DFT results

cubic boron nitride, indium on the boron site, neutral charge state
functional: r²SCAN
displacement of In from the lattice site: 0.00 Å

zinc-blende AlP [F-43m], In on Al's site, neutral
functional: r²SCAN
displacement of In from the lattice site: 0.00 Å

zinc(II) oxide (ZnO), indium on the zinc site, q = +1
functional: r²SCAN
displacement of In from the lattice site: 0.03 Å

beta-carborundum, indium on the carbon site, charge state +2, 3 unpaired electrons
functional: r²SCAN
displacement of In from the lattice site: 0.00 Å

β-trisilicon tetranitride, indium on the silicon site, q = -1
functional: r²SCAN
displacement of In from the lattice site: 0.10 Å